DFT results

orthorhombic BaGa2UCl8 in Pmmm | r2SCAN+rVV10 | opposite-spin valence band edge below the VBM: 0.25 eV | absolute difference between majority- and minority-spin CBM energies: 0.96 eV
HgCr2S4 in Fd-3m | r²SCAN | opposite-spin valence band edge below the VBM: 0.08 eV | absolute difference between majority- and minority-spin CBM energies: 0.95 eV
NASICON-type MnTi4(PO4)6 | r2SCAN+U | opposite-spin valence band edge below the VBM: 0.11 eV | absolute difference between majority- and minority-spin CBM energies: 0.02 eV
monoclinic Na2CeMnCl8 in P2/m | r2SCAN+U+rVV10 | opposite-spin valence band edge below the VBM: 0.74 eV | absolute difference between majority- and minority-spin CBM energies: 0.05 eV
triclinic Ag2MnAuCl8 in P-1 | r2SCAN+U | opposite-spin valence band edge below the VBM: 0.10 eV | absolute difference between majority- and minority-spin CBM energies: 0.32 eV
trigonal Ba2NiFe10Sn2O22 in P-3m1 | r2SCAN+U | opposite-spin valence band edge below the VBM: 0.00 eV | absolute difference between majority- and minority-spin CBM energies: 0.55 eV
triclinic C7H10CuO10 in P-1 | r2SCAN+rVV10 | opposite-spin valence band edge below the VBM: 0.26 eV | absolute difference between majority- and minority-spin CBM energies: 0.63 eV
hilgardite-type Eu2B5O9Cl | r²SCAN | opposite-spin valence band edge below the VBM: 4.76 eV | absolute difference between majority- and minority-spin CBM energies: 0.30 eV
monoclinic Tl2UBr2Cl4 in C2/m | r2SCAN+U | opposite-spin valence band edge below the VBM: 0.96 eV | absolute difference between majority- and minority-spin CBM energies: 0.95 eV
monoclinic In2UBr6 in P2_1/c | r2SCAN+U | opposite-spin valence band edge below the VBM: 0.04 eV | absolute difference between majority- and minority-spin CBM energies: 0.95 eV
monoclinic Li4IrTcO6 in C2 | r²SCAN | opposite-spin valence band edge below the VBM: 0.32 eV | absolute difference between majority- and minority-spin CBM energies: 0.41 eV
monoclinic RbSrMnBr5 in C2/c | r2SCAN+U+rVV10 | opposite-spin valence band edge below the VBM: 0.36 eV | absolute difference between majority- and minority-spin CBM energies: 0.33 eV
monoclinic CuZn2Ta2O8 in C2/c | r2SCAN+U | opposite-spin valence band edge below the VBM: 0.17 eV | absolute difference between majority- and minority-spin CBM energies: 2.27 eV
CaEu4F10 in Immm | r²SCAN | opposite-spin valence band edge below the VBM: 7.04 eV | absolute difference between majority- and minority-spin CBM energies: 0.44 eV
Na4MgNp3N8 in R-3m | r²SCAN | opposite-spin valence band edge below the VBM: 0.10 eV | absolute difference between majority- and minority-spin CBM energies: 0.16 eV
trigonal Cs3Tl2NpF9 in P-3m1 | r2SCAN+U | opposite-spin valence band edge below the VBM: 0.03 eV | absolute difference between majority- and minority-spin CBM energies: 0.24 eV